GGA-PBE run on WMo2S6 (Cm), freestanding sheet, 2 monolayers (remark: doubtful) finished: ionization energy = 5.40 eV
PW91 run on ordered Mg0.5Zn0.5O (P3m1), (11-20)-oriented surface, 4.9 Å thick film finished: ionization energy = 5.61 eV
HSE06@PBE run on ordered GaTeCl0.5I0.5 (P2/m), freestanding sheet, 3 monolayers (remark: doubtful) finished: ionization energy = 6.55 eV
HSE06@PBE run on ordered GeS0.2Te0.8 (Cm), (010)-oriented surface, 8.3 Å thick film finished: ionization energy = 5.06 eV
revPBE+D3(BJ) run on Bi2SSeTe (R3m), freestanding sheet, 3 monolayers (remark: doubtful) finished: ionization energy = 5.68 eV
r2SCAN+rVV10 run on MgO, (001) film, about 8 Å thick, with Zn for the outermost Mg finished: ionization energy = 5.03 eV
TPSS run on 1T-SnSe2 (P-3m1), sheet, 4 layers finished: ionization energy = 5.93 eV
GGA-PBEsol run on ordered Sn0.5Ge0.5 (F-43m), (110)-oriented surface, H-terminated 10.8 Å slab finished: ionization energy = 4.39 eV
GGA-PBE run on alpha-tin (Fd-3m), (001)-oriented surface, H-terminated 11.6 Å slab finished: ionization energy = 4.83 eV
PBE+D3 run on zinc blende cadmium sulphide (F-43m), (110)-oriented surface, 10.4 Å thick film finished: ionization energy = 5.99 eV; vs observed: CdS (phase not stated): ionisation energy = 6.7 eV (single crystal, (110) face, 1x1 surface)
GGA-PBEsol run on CdZnS2 (P3m1), (11-20) surface, 5.9 Å film finished: ionization energy = 6.11 eV
PBEsol+D3 run on InGaAlAs3 (P3m1), (11-20)-oriented surface, 6.2 Å thick film finished: ionization energy = 5.17 eV
GGA-PBEsol run on wurtzite GaSb (P63mc), (10-10) surface, 7.5 Å film finished: ionization energy = 4.56 eV; vs observed: GaSb (F-43m): ionisation energy = 4.8 eV (photoemission threshold)
r²SCAN run on ordered Mg0.5Cd0.25Zn0.25O (P3m1), (11-20)-oriented surface, 8.3 Å thick film finished: ionization energy = 5.77 eV
DFT-LDA run on BiSb3Te6, sheet finished: ionization energy = 5.23 eV
HSE06@PBE run on NaNO2 (Imm2), (010) surface, 5.4 Å film finished: ionization energy = 7.67 eV